Formula; Symmetry; Case; Method; Result
tetragonal Fe5Pt4Co; No. 123; -; EAM (force field); "modulus of rigidity (Hill average) 49.38 GPa; Hill-averaged Young's modulus 136.5 GPa; elastic constant C11 298.6 GPa; elastic constant C12 143.4 GPa; elastic constant C13 185.8 GPa; elastic constant C33 184.9 GPa"
tetragonal MgB2SiN4; No. 121; -; SevenNet-0 (machine-learned potential); "modulus of rigidity (Hill average) 149.0 GPa; Hill-averaged Young's modulus 378.5 GPa; elastic constant C11 386.6 GPa; elastic constant C12 206.7 GPa; elastic constant C13 209.3 GPa; elastic constant C33 446.7 GPa"
tetragonal AgSc2CSn; No. 123; -; MACE-MPA-0 (machine-learned potential); "modulus of rigidity (Hill average) 65.47 GPa; Hill-averaged Young's modulus 161.1 GPa; elastic constant C11 194.9 GPa; elastic constant C12 60.06 GPa; elastic constant C13 50.47 GPa; elastic constant C33 185.0 GPa"
orthorhombic Ti5In3; No. 65; on the lattice of Ti5Mg3; PET-MAD-S 1.6 (machine-learned potential); "modulus of rigidity (Hill average) 39.38 GPa; Hill-averaged Young's modulus 103.7 GPa; νH 0.317; polycrystalline longitudinal sound velocity 4.738 km/s; shear sound speed (polycrystalline) 2.454 km/s; θD from the mean sound velocity 309.1 K"
rhombohedral Ta3Y2S6; No. 155; -; PET-MAD-S 1.6 (machine-learned potential); "modulus of rigidity (Hill average) 69.70 GPa; Hill-averaged Young's modulus 173.2 GPa; elastic constant C11 183.6 GPa; elastic constant C12 63.91 GPa; elastic constant C13 74.17 GPa; elastic constant C33 222.2 GPa"
Al4BAs3Sb2; Cm; -; MACE-MPA-0 (machine-learned potential); "modulus of rigidity (Hill average) 31.25 GPa; Hill-averaged Young's modulus 81.91 GPa; νH 0.311; hardness (Vickers, empirical estimate) 4.718 GPa; polycrystalline longitudinal sound velocity 5.231 km/s; shear sound speed (polycrystalline) 2.741 km/s"
NiPbH6; R-3m; -; PBEsol; "modulus of rigidity (Hill average) 27.48 GPa; Hill-averaged Young's modulus 69.44 GPa; νH 0.263; polycrystalline longitudinal sound velocity 3.630 km/s; shear sound speed (polycrystalline) 2.057 km/s"
ZrSPo; Pnma; -; r2SCAN+D3(BJ); "modulus of rigidity (Hill average) 16.62 GPa; Hill-averaged Young's modulus 41.82 GPa; νH 0.258"
full-Heusler TiFe2Si; -; on the lattice of TiFe2Ge; PBEsol; "modulus of rigidity (Hill average) 137.3 GPa; Hill-averaged Young's modulus 337.0 GPa; elastic constant C11 402.5 GPa; elastic constant C12 106.9 GPa; elastic constant C44 130.8 GPa"
rhombohedral ZnH12TeO9; No. 146; -; PBEsol; "modulus of rigidity (Hill average) 17.40 GPa; Hill-averaged Young's modulus 45.96 GPa; elastic constant C11 89.36 GPa; elastic constant C12 45.36 GPa; elastic constant C13 17.24 GPa"
Pb2Mg2SnSe5; R3m; -; PET-MAD-S 1.6 (machine-learned potential); "modulus of rigidity (Hill average) 28.58 GPa; Hill-averaged Young's modulus 72.95 GPa; elastic constant C11 85.76 GPa; elastic constant C12 34.41 GPa; elastic constant C13 39.40 GPa; elastic constant C33 91.53 GPa"
cubic Cs2NbI6; No. 225; -; PBEsol; "modulus of rigidity (Hill average) 6.50 GPa; Hill-averaged Young's modulus 16.57 GPa; elastic constant C11 17.88 GPa; elastic constant C12 9.38 GPa; elastic constant C44 8.65 GPa; νH 0.274"
tetragonal Sc2FeCo; No. 123; -; MACE-MPA-0 (machine-learned potential); "modulus of rigidity (Hill average) 47.40 GPa; Hill-averaged Young's modulus 125.5 GPa; elastic constant C11 204.3 GPa; elastic constant C12 76.14 GPa; elastic constant C13 75.90 GPa; elastic constant C33 205.8 GPa"
trigonal Ba3Mg2Cu2Bi4; No. 164; -; r2SCAN; "modulus of rigidity (Hill average) 26.39 GPa; Hill-averaged Young's modulus 64.78 GPa; elastic constant C11 80.07 GPa; elastic constant C12 25.78 GPa; elastic constant C13 21.01 GPa"
rhombohedral Ti4Ir3; No. 148; -; PET-OMat-S (machine-learned potential); "modulus of rigidity (Hill average) 30.11 GPa; Hill-averaged Young's modulus 85.85 GPa; elastic constant C11 281.4 GPa; elastic constant C12 160.6 GPa; elastic constant C13 134.5 GPa; elastic constant C33 313.1 GPa"
Ge3SSe5; P31m; -; r2SCAN+D3(BJ); "modulus of rigidity (Hill average) 23.15 GPa; Hill-averaged Young's modulus 57.84 GPa; elastic constant C11 140.0 GPa; elastic constant C12 39.74 GPa; elastic constant C13 12.38 GPa"